{"formula": "a-Si3N4 with 4.3×10¹⁴ cm⁻² NH2 and 4.3×10¹⁴ cm⁻² NH versus a-SiO2 with 4.1×10¹⁴ cm⁻² OH", "case": "initial uptake of HfCl4 after the inhibitor butanal (100 Pa; a layer with a one-molecule gap in each cell wherever it stays), precursor at 10 Pa", "xc": "transition-state theory on rev-vdW-DF2//r²SCAN+rVV10 (no better than guessing on published processes)", "remark": "this method missed its lab check on sticking probabilities; first steps on ideal surfaces, not a film's selectivity; one patch of a glass that a learned potential made; the slab has a lower form; this approach missed its lab check on selectivity", "log10[uptake rate on Si3N4 / uptake rate on SiO2] at 150 °C": 0.1, "log10[uptake rate on Si3N4 / uptake rate on SiO2] at 250 °C": 0.4, "log10[uptake rate on Si3N4 / uptake rate on SiO2] at 350 °C": 1.0}